The reaction O-H* + Mo(MeCp)(CO)2(NO) → O-Mo(CO)2(NO)* + MeCpH (Mo(MeCp)(CO)2(NO) = dicarbonyl(methylcyclopentadienyl)(nitrosyl)molybdenum) at a full inhibitor layer of bis(dimethylamino)dimethylsilane (bound by SiMe2(NMe2)2 + H* → SiC4H12N* + C2H7N; 1.8 per nm²), less one molecule per cell, on a-Al2O3 with an OH site density of 7.2 sites/nm² (1.11 nm² cell, gas at 10 Pa) was studied in transition-state theory on ωB97M-V//r2SCAN+rVV10 (remark: not checked against measurements; one patch of a glass that a learned potential made; the slab has a lower form; with estimated vibrations), where its log10 k_fwd (k_fwd in s⁻¹, adsorbed reactant) at 250 °C equals -4.1. The reaction Mo(CO)6 → Mo(CO)5* + CO* at a full inhibitor layer of butyltrihydroxysilane (bound by Si(nBu)(OH)3 → SiC4H11O3* + ½ H2; 5.4 per nm²) on W(110) (clean surface) (1.48 nm² cell, gas at 10 Pa) was studied in transition-state theory on rev-vdW-DF2//r2SCAN+rVV10 (remark: not checked against measurements; a structure isn't fully relaxed; from a constrained structure, not a true saddle; the inhibitors move aside, over an unknown barrier; with estimated vibrations), where its log10 k_fwd (k_fwd in s⁻¹, adsorbed reactant) at 250 °C equals -69.9.